Calculated properties

Compound  Symmetry  System  Theory  Remark  Result
monoclinic HfO₂, space group P21/c, doped with magnesium (3.12% of cation sites) and containing 1.56% compensating oxygen vacancies  -  film constrained in plane to the (001) net of the polar phase, biaxially strained by +2%, own lowest-energy orientation, alloy modeled by one Hf₃₁MgO₆₃ SQS  r2SCAN+rVV10  -  volumetric mass density 9.917 g/cm^3; effective IR-active phonon frequency 345 1/cm
Ti  P63/mmc  randomly placed Al atoms on Ti sites, 3.1 per 100 lattice sites  PBEsol  -  crystallographic density Dx 4.70 g/cm^3; volume dilatation referred to a perfect lattice of as many sites (uncertain by no less than 0.5 percentage points) -0.4 %
solid Hf(C7H7)(C5H4Me) (C7H7 has SMILES C1=CC=C[CH-]C=C1)  -  molecular crystal, P21/c symmetry, primitive-cell Z = 4, hypothetical structure with the Zr analogue as template  rev-vdW-DF2  -  mass per unit volume 2.227 g/cm^3; lattice parameter (unique axis) 8.129 Å
polar orthorhombic (Pca21) Hf₀.₅Zr₀.₅O₂ with V on 12.5% of the cation sites and N on 6.25% of the anion sites  -  unstressed, disorder represented by a single Hf₁₄Zr₁₄V₄O₆₀N₄ quasirandom cell  r2SCAN+rVV10  -  volumetric mass density 7.729 g/cm^3; effective IR-active phonon frequency 284 1/cm
LuSi as a non-crystalline solid  -  melt-quench model  PBEsol  a learned potential made the glass  density d 8.14 g/cm^3; volume change from the Cmcm crystal with as many atoms (uncertain by 0.5 points or more) 5.7 %
Pca2_1 ZrO₂:(Y,Ga) with 3.12% Y and 3.12% Ga on the cation sublattice and 1.56% charge-compensating V_O on the O sublattice  -  unstressed, disorder represented by a single Zr₃₀YGaO₆₃ quasirandom cell  r2SCAN+rVV10  -  volumetric mass density 5.962 g/cm^3; effective IR-active phonon frequency 292 1/cm
C-substituted Pca2₁ Hf₀.₅Zr₀.₅O₂, 3.12% of cation sites  -  unstressed, disorder represented by a single Zr₁₆Hf₁₅CO₆₄ quasirandom cell  r2SCAN+rVV10  -  volumetric mass density 8.001 g/cm^3; effective IR-active phonon frequency 314 1/cm
P42/nmc tetragonal HfO₂ containing 12.5% indium and 12.5% tantalum on the metal sites  -  unstressed, disorder represented by a single Hf₂₄In₄Ta₄O₆₄ quasirandom cell  r2SCAN+rVV10  the tetragonal cell is distorted, and is tetragonal only on average  volumetric mass density 10.072 g/cm^3; effective IR-active phonon frequency 176 1/cm